Computed values

[r2SCAN on HSE06 geometries] corundum (Al₂O₃), niobium-on-aluminum substitution, charge -1, spin 3/2, about C3 symmetry, nucleus: Nb with 6 O at 2.11 to 2.16 Å, part of the defect and with the most spin (remark: not checked against measurements): eQV_zz/h of the ⁹³Nb nucleus = -14.7 MHz
[DD-PBE0 on HSE06 geometries] monoclinic O₂Zr (P2₁/c, No. 14), niobium-on-zirconium substitution paired with an oxygen self-interstitial, charge 0, spin 1/2, about C1 symmetry, nucleus: Nb with 7 O at 1.92 to 2.39 Å, part of the defect, 3.72 Å from the atom with the most spin (remark: not checked against measurements; this charge is never the stable one): eQV_zz/h of the ⁹³Nb nucleus = -82.6 MHz
[DD-PBE0 on HSE06 geometries] monoclinic HfO₂, niobium-on-hafnium substitution paired with a tin-on-hafnium substitution, charge -2, spin 1/2, about C1 symmetry, nucleus: Nb with 7 O at 1.95 to 2.28 Å, part of the defect and with the most spin (remark: not checked against measurements): eQV_zz/h of the ⁹³Nb nucleus = -107 MHz